Calculated properties

crystal & method & shortest distance across [Å] & interface dipole [eV] \\
\hline
I4/mmm TiAl3(112) on R-3c TeO3(01-12) & r2SCAN+rVV10 & 1.76 & -3.45 \\